| Compound | Symmetry | System | Method | Remark | Result |
|---|---|---|---|---|---|
| rhombohedral Zr₂B | R3̄m | - | r2SCAN meta-GGA | - | calculated density 6.29 g cm⁻³; energy above the convex hull of competing phases 32 meV atom⁻¹; density of states at the Fermi energy 0.53 per eV per atom |
| B2 CoAl | Pm3̄m | - | r2SCAN meta-GGA | - | maximum on-site magnetic moment 0.59 Bohr magnetons; volume magnetization μ0M 0.00 T; abs(P(EF)) 0.00 %; E(lowest non-FM order) − E(FM) -21 meV per magnetic atom |
| orthorhombic LiCaAs | Pnma | - | r2SCAN+rVV10 | - | G-modulus 38 GPa; modulus of elasticity 90 GPa |
| tetragonal Mn₄FeAl₅ | P4/mmm | - | PBEsol+DMFT at 600 K with a fixed double counting | - | proportion of states on the magnetic ions at the poorer edge of the DMFT band gap, defined as 0 if the gap is absent or set by a broad band 0.00 % |
| orthorhombic LaAsTe | Pnma | - | HSE06 hybrid DFT | - | calculated min. direct gap 0.46 eV; calculated electronic band gap Eg with SOC included 0.39 eV |
| tetragonal Zr₃Pd₄Bi₄ | I4̄2m | - | r2SCAN meta-GGA | - | calculated density 9.54 g cm⁻³; energy above the convex hull of competing phases -30 meV atom⁻¹; cohesive energy 4.47 eV per atom |
| monoclinic Mg₄CdO₅ | C2/m | - | HSE06 hybrid DFT | - | calculated Eg 4.43 eV |
| Cd2Ge2AsP3 | C2 | - | r2SCAN+rVV10 | - | total magnetic moment per atom 0.00 μ_B/atom |
| hexagonal AuInO₂ | P6₃/mmc | - | r2SCAN meta-GGA | - | calculated Eg 0.29 eV |
| orthorhombic InO(OH) | Pmn2₁ | - | the Wannier-Mott model (on r2SCAN's masses and permittivity) | - | Wannier-Mott exciton binding energy 0.199 eV; a_exc (Wannier-Mott) 9.4 Å |
| monoclinic Cd₂Si₂As₃P(101) | C2 | - | r2SCAN meta-GGA | - | ionisation energy 5.39 eV |
| triclinic GaSiO₃ | P1 | - | r2SCAN meta-GGA | - | G-modulus 34 GPa; modulus of elasticity 82 GPa |
| Hf5AgSb3 | P63/mcm | no spin | r2SCAN meta-GGA | - | E_f -0.48 eV per atom |
| Hf2ZrO | Cc | (010) surface | r2SCAN meta-GGA | - | work function Φ 3.68 eV |
| orthorhombic Ca2Si | Pnma | - | r2SCAN meta-GGA | - | V/N 27.5 Å^3/atom |
| tetragonal Al₂TeSe₂(110) | I4₁md | - | r2SCAN meta-GGA | may be polar | specific surface energy 0.61 J/m2 |